Ge DB with Ge_2O backbonding near the Al₂O₃/Ge(001) interface, 0.3 Å into the Ge from interface 2, the lower (001) face of Ge against Al2O3, total charge 0, reaction: Ge• + H2 → Ge-H + H by r²SCAN + transition-state theory with a kT/h prefactor (remark: one path at one site in one model; the released atom ends up bonded, not free; an end point may not be fully relaxed; more than one step, with one saddle converged; the path dips below its start; not checked against measurements) => log10 of the zero-point-corrected forward rate per second (at 125 °C) 2.1, log10 of the zero-point-corrected forward rate per second (at 400 °C) 6.7
Si dangling bond with three Si back-bonds in the near-interface region of Si(001) covered by HfO₂, 0.6 Å into the Si from interface 1, the upper (001) face of Si against HfO2, total charge +1, reaction: Si-H + H in a bond of the channel → bare Si + H2 by HISS + transition-state theory with a kT/h prefactor (remark: one path at one site in one model; the same calculation in HSE06 missed its lab check) => log10 of the zero-point-corrected forward rate per second (at 125 °C) -21.7, log10 of the zero-point-corrected forward rate per second (at 400 °C) -7.3, log10 of the zero-point-corrected reverse rate per second (at 125 °C) -12.2, log10 of the zero-point-corrected reverse rate per second (at 400 °C) -1.7
an O vacancy near the interface of amorphous Al2O3 on amorphous InGaZnO4, 1.2 Å into the amorphous Al2O3 from interface 1, total charge +1, reaction: H in the O vacancy → the vacancy + H on a nearby anion by r²SCAN + transition-state theory with a kT/h prefactor (remark: one path at one site in one model; the reactants have a lower arrangement; not checked against measurements) => log10 of the zero-point-corrected forward rate per second (at 125 °C) -9.0, log10 of the zero-point-corrected forward rate per second (at 400 °C) 0.2
Si_3≡Si• centre near the interface of SiO₂ on Si₀.₇₅Ge₀.₂₅(001) strained to Si, 0.8 Å into the Si0.75Ge0.25 from interface 2, total charge 0, reaction: Si-H → H in one of that atom's back bonds by HISS + transition-state theory with a kT/h prefactor (remark: one path at one site in one model; the same calculation in HSE06 missed its lab check) => log10 of the zero-point-corrected forward rate per second (at 125 °C) -10.2, log10 of the zero-point-corrected forward rate per second (at 400 °C) -0.5, log10 of the zero-point-corrected reverse rate per second (at 125 °C) 8.7, log10 of the zero-point-corrected reverse rate per second (at 400 °C) 10.6
dangling bond on an In atom bonded to two P and one O, close to the interface of In-terminated InP(001) with HfO₂, 0.9 Å into the InP from interface 2, the lower cation-terminated (001) face of InP against HfO2, total charge 0, reaction: In• + H2 → In-H + H by r²SCAN + transition-state theory with a kT/h prefactor (remark: one path at one site in one model; the released atom ends up bonded, not free; not checked against measurements) => log10 of the zero-point-corrected forward rate per second (at 125 °C) -7.8, log10 of the zero-point-corrected forward rate per second (at 400 °C) 0.9, log10 of the zero-point-corrected reverse rate per second (at 125 °C) 7.9, log10 of the zero-point-corrected reverse rate per second (at 400 °C) 10.2
near-interface Si dangling bond with two C and one N back-bonds at nitrided SiO₂ on 4H-SiC(11-20), 0.6 Å into the 4H-SiC from interface 1, total charge 0, reaction: Si-H → bare Si + H in a nearby bond by HISS + transition-state theory with a kT/h prefactor (remark: one path at one site in one model; the bonds that change differ from those named; the same calculation in HSE06 missed its lab check) => log10 of the zero-point-corrected forward rate per second (at 125 °C) -30.7, log10 of the zero-point-corrected forward rate per second (at 400 °C) -12.6, log10 of the zero-point-corrected reverse rate per second (at 125 °C) 5.3, log10 of the zero-point-corrected reverse rate per second (at 400 °C) 8.6
near-interface oxygen vacancy in a-HfO₂/a-InGaZnO₄, 0.5 Å into the amorphous InGaZnO4 from interface 2, total charge +1, reaction: H in the O vacancy → the vacancy + H on a nearby anion by r²SCAN + transition-state theory with a kT/h prefactor (remark: one path at one site in one model; not checked against measurements) => log10 of the zero-point-corrected forward rate per second (at 125 °C) -5.7, log10 of the zero-point-corrected forward rate per second (at 400 °C) 2.2
Si dangling bond with two Si and one O back bonds near the interface of Si(001) with a HfO₂/SiO₂ stack, 0.6 Å into the Si from interface 1, the upper (001) face of Si against SiO2, total charge 0, reaction: Si• + H2O → Si-OH + H by HSE06 + transition-state theory with a kT/h prefactor (remark: one path at one site in one model; the molecule starts bonded to another atom; the released atom ends up bonded, not free; an end point may not be fully relaxed; not checked against measurements) => log10 of the zero-point-corrected forward rate per second (at 125 °C) -10.9, log10 of the zero-point-corrected forward rate per second (at 400 °C) -0.9
near-interface N dangling bond back-bonded to two Si and one Ga for Si₃N₄ on polar Al₀.₂₅Ga₀.₇₅N faces, 1.4 Å into the amorphous Si3N4 from interface 1, the metal face, (0001), of Al0.25Ga0.75N against Si3N4, total charge 0, reaction: N• + H2 → N-H + H by HSE06 + transition-state theory with a kT/h prefactor (remark: one path at one site in one model; the dangling bond's spin starts on another atom; an end point may not be fully relaxed; not checked against measurements) => log10 of the zero-point-corrected forward rate per second (at 125 °C) 6.2, log10 of the zero-point-corrected forward rate per second (at 400 °C) 9.2, log10 of the zero-point-corrected reverse rate per second (at 125 °C) 6.0, log10 of the zero-point-corrected reverse rate per second (at 400 °C) 9.1
an O vacancy near the interface of amorphous Al2O3 on ZnO(11-20), 1.7 Å into the amorphous Al2O3 from interface 1, total charge +1, reaction: H in the O vacancy → the vacancy + H on a nearby anion by HSE06 + transition-state theory with a kT/h prefactor (remark: one path at one site in one model; not checked against measurements) => log10 of the zero-point-corrected forward rate per second (at 125 °C) -13.5, log10 of the zero-point-corrected forward rate per second (at 400 °C) -2.5, log10 of the zero-point-corrected reverse rate per second (at 125 °C) 10.8, log10 of the zero-point-corrected reverse rate per second (at 400 °C) 11.9
Ge•(Si₂Ge) dangling bond near the relaxed Si₀.₅Ge₀.₅(001)/SiO₂ boundary, 1.4 Å into the Si0.5Ge0.5 from interface 1, total charge 0, reaction: Ge• + H2 → Ge-H + H by HISS + transition-state theory with a kT/h prefactor (remark: one path at one site in one model; the released atom ends up bonded, not free; an end point may not be fully relaxed; the same calculation in HSE06 missed its lab check) => log10 of the zero-point-corrected forward rate per second (at 125 °C) -2.4, log10 of the zero-point-corrected forward rate per second (at 400 °C) 4.1, log10 of the zero-point-corrected reverse rate per second (at 125 °C) 3.1, log10 of the zero-point-corrected reverse rate per second (at 400 °C) 7.4
nitrogen vacancy near the Al₂O₃/GaN(0001) interface, 1.5 Å into the GaN from interface 1, the Ga face, (0001), of GaN against Al2O3, total charge +2, reaction: H in the N vacancy → the vacancy + H on a nearby anion by r²SCAN + transition-state theory with a kT/h prefactor (remark: one path at one site in one model; not checked against measurements) => log10 of the zero-point-corrected forward rate per second (at 125 °C) -2.0, log10 of the zero-point-corrected forward rate per second (at 400 °C) 4.3, log10 of the zero-point-corrected reverse rate per second (at 125 °C) 1.9, log10 of the zero-point-corrected reverse rate per second (at 400 °C) 6.6
a Si dangling bond (backed by two Ge and one O) near the interface of HfO2/SiO2 on Si0.75Ge0.25(001) strained to Si, 0.4 Å into the Si0.75Ge0.25 from interface 4, the lower (001) face of Si0.75Ge0.25 against SiO2, total charge 0, reaction: Si• + H2 → Si-H + H by HSE06 + transition-state theory with a kT/h prefactor (remark: one path at one site in one model; the released atom ends up bonded, not free; this method missed its lab check) => log10 of the zero-point-corrected forward rate per second (at 125 °C) 2.2, log10 of the zero-point-corrected forward rate per second (at 400 °C) 6.8
an O vacancy near the interface of amorphous HfO2 on amorphous In2O3, 6.5 Å into the amorphous In2O3 from interface 1, total charge +1, reaction: H in the O vacancy → the vacancy + H on a nearby anion by r²SCAN + transition-state theory with a kT/h prefactor (remark: one path at one site in one model; not checked against measurements) => log10 of the zero-point-corrected forward rate per second (at 125 °C) -8.0, log10 of the zero-point-corrected forward rate per second (at 400 °C) 0.8, log10 of the zero-point-corrected reverse rate per second (at 125 °C) -1.2, log10 of the zero-point-corrected reverse rate per second (at 400 °C) 4.8
near-interface oxygen vacancy in a-Al₂O₃/a-InGaZn₄O₇, 2.2 Å into the amorphous InGaZn4O7 from interface 1, total charge +1, reaction: H in the O vacancy → the vacancy + H on a nearby anion by HISS + transition-state theory with a kT/h prefactor (remark: one path at one site in one model; not checked against measurements) => log10 of the zero-point-corrected forward rate per second (at 125 °C) -10.2, log10 of the zero-point-corrected forward rate per second (at 400 °C) -0.5, log10 of the zero-point-corrected reverse rate per second (at 125 °C) -5.3, log10 of the zero-point-corrected reverse rate per second (at 400 °C) 2.4
Si dangling bond with three Si back-bonds in the near-interface region of Si(001) covered by Al₂O₃, 0.9 Å into the Si from interface 1, the upper (001) face of Si against Al2O3, total charge 0, reaction: Si• + H2 → Si-H + H by HSE06 + transition-state theory with a kT/h prefactor (remark: one path at one site in one model; the bonds that change differ from those named; the released atom ends up bonded, not free; this method missed its lab check) => log10 of the zero-point-corrected forward rate per second (at 125 °C) 2.4, log10 of the zero-point-corrected forward rate per second (at 400 °C) 6.9, log10 of the zero-point-corrected reverse rate per second (at 125 °C) -3.5, log10 of the zero-point-corrected reverse rate per second (at 400 °C) 3.4